Calculated properties

[hybrid DFT (HSE06)] tetragonal AgGa₂AsTe₂ (space group I-4m2): ΔEf = -0.39 eV/atom
[hybrid DFT (HSE06)] monoclinic K₃Rh₃Te₅Se (space group Cm): volume = 27.1 Å³/atom
[PET-OMAD-S (machine-learned potential)] orthorhombic Hf₂Nb₂CN₃ (space group Pmmm): modulus of rigidity (Hill average) = 147.4 GPa, E_VRH = 373.2 GPa, Poisson's ratio from the Hill-averaged bulk and shear moduli = 0.266, isotropic aggregate VP = 6.445 km/s, S-wave velocity of the polycrystalline material = 3.640 km/s, elastic-constant Debye temperature TD = 539.8 K
[mTASK] rhombohedral BaAl₂PbO₆ (space group R-3): computed minimum direct band gap = 4.460 eV
[DFT (r2SCAN)] rhombohedral Zn₅S₂SeTe₂ (space group R3m): average electron effective mass = 0.15 m_0
[MACE-MPA-0 (machine-learned potential)] hexagonal Ta₂GeC (space group P6₃/mmc): bulk modulus K = 229 GPa
[PET-MAD-S 1.6 (machine-learned potential)] tetragonal Ba₂AgAu₄Sb₃ (space group P-4m2) (remark: without LO-TO splitting): highest Γ-point phonon frequency = 155 cm^-1
[SOGGA] tetragonal BaTiO₃ (space group P4mm), -2.4% isotropic strain within the (110) plane: elastic strain energy = 14.91 meV/atom, average of the two in-plane principal stresses (tension taken as positive) = -8.104 GPa